| crystal | space group | case | observed | theory | remark | result |
|---|---|---|---|---|---|---|
| Hg2AgBSe4 | I-4, tetragonal | (100) facet, 11.5 Å thick layer | - | HSE06 | - | ionization energy 5.97 eV |
| LaZr7Si4 (lanthanum zirconium silicide) | C2, monoclinic | middle pair | - | HSE06 | - | density of states within about 0.4 eV of the Fermi level 0.508 states/eV per atom |
| PtPd3Au2 intermetallic | P4/mmm, tetragonal | - | - | EAM (force field) | - | elastic constant C44 58.36 GPa; Poisson's ratio (Hill average) 0.395; longitudinal speed of sound in a polycrystal 3.955 km/s; transverse speed of sound in a polycrystal 1.651 km/s; elastic Debye temperature 223.1 K |
| Ag4CuS2 (silver copper sulfide) | R-3m, rhombohedral | (0001) facet, 14.2 Å thick layer | - | r2SCAN | - | density of states within about 0.2 eV of the Fermi level 0.410 states/eV per atom |
| tetragonal perovskite monostrontium ruthenate | I4/mcm, tetragonal | Ir substituting for Ru, 1-in-8 replacement | - | vdW-DF-cx | - | density of states within about 0.4 eV of the Fermi level 0.597 states/eV per atom; spin polarisation near the Fermi level -14.98 %; net spin moment of the cell 11.77 μB; largest spin moment on one atom 1.119 μB |
| orthorhombic FeLuO3 | Pnma, orthorhombic | (100) facet, 11.0 Å thick layer | bulk FeLuO3 (orthorhombic perovskite, Pnma): optical gap 2.06 eV (powder, direct-transition Tauc fit, UV-vis absorbance) | HSE06 | - | computed band gap 2.37 eV |
| Ga8Te3Se4S | P1, triclinic | As substituting for Se (site 3 of 4), 1-in-8 replacement | - | MACE-MPA-0+D3(BJ) (machine-learned potential) | - | substitution energy 1.35 eV |
| Y5Ge3 (yttrium germanide) | P6_3/mcm, hexagonal | Sn substituting for Ge, 1-in-12 replacement | - | r2SCAN | - | density of states within about 0.4 eV of the Fermi level 0.532 states/eV per atom |
| Zr2Ge (zirconium germanide) | P-62m, hexagonal | (10-10) facet, 19.2 Å thick layer | - | HSE06 | - | computed band gap 0.00 eV |
| Sc6GeTe2S3 | C2, monoclinic | - | - | r2SCAN+SOC | - | density of states within about 0.4 eV of the Fermi level 0.474 states/eV per atom |
| Sr5Bi2O2 (strontium bismuth oxide) | P4/mmm, tetragonal | Lu substituting for Sr (12-fold site), 1-in-20 replacement | - | r2SCAN | - | lattice constant a 5.074 Å; lattice constant c 10.04 Å; mean distance from the doped site to its 2 nearest neighbours 2.163 Å; change in volume per atom -0.853 % |
| Au3In3Sb | R-3 | - | - | HSE06 | - | density of states within about 0.4 eV of the Fermi level 0.317 states/eV per atom |
| Ti6MoW3Rh2 intermetallic | I4mm, tetragonal | - | - | PET-OMat-S (machine-learned potential) | - | volume 15.6 Å³/atom |
| UMoC2 (uranium molybdenum carbide) | Pnma, orthorhombic | (001) facet, 16.5 Å thick layer | - | r2SCAN+SOC | - | density of states within about 0.2 eV of the Fermi level 1.103 states/eV per atom |
| chalcopyrite CdGeP2 | I-42d | Sn substituting for Ge, 1 in 8 | - | r2SCAN | - | lattice constant a 5.786 Å; lattice constant c 10.92 Å; mean distance from the doped site to its 4 nearest neighbours 2.498 Å; change in volume per atom 1.654 % |
| sudovikovite (platinum(IV) selenide) | - | Fe substituting for Pt, 1-in-9 replacement | - | HSE06 | doubtful: it includes the strain energy of another functional's geometry | substitution energy 1.09 eV |
| PdZn3 intermetallic | I4/mmm, tetragonal | neutral missing Zn atom (site 1 of 2), 36-atom cell, Zn-rich growth conditions | - | r2SCAN+D3(BJ) | - | formation energy 1.15 eV |
| BiTi4N2S | P-6m2, hexagonal | (11-20) facet, 6.4 Å thick layer | - | BEEF-vdW | - | density of states within about 0.2 eV of the Fermi level 0.698 states/eV per atom |
| InTeS2 | R-3m, rhombohedral | (11-20) facet, 5.7 Å thick layer | - | PBEsol | - | surface energy 0.37 J/m2 |
| Mg2SiO4 (dimagnesium silicate) | Fd-3m, cubic | - | Mg2SiO4 (forsterite, Pnma): band gap 8.4 eV (single crystal) | DD-r2SCANH | - | computed band gap 9.05 eV |
| TiTa4Mo5 intermetallic | P4/mmm, tetragonal | - | - | PBEsol | - | volume 16.1 Å³/atom |
| SrPdPt2O6 (strontium palladium platinum oxide) | Cmmm, orthorhombic | - | - | r2SCAN | - | lattice constant a 7.347 Å; lattice constant b 10.41 Å; lattice constant c 3.219 Å |
| Sr2CuO3 (distrontium copper trioxide) | Immm, orthorhombic | - | - | PBEsol | - | bulk modulus 108 GPa |
| willemite-type zinc orthogermanate | - | - | band gap 4.9 eV (300 K) | PBEsol | - | computed band gap 2.06 eV |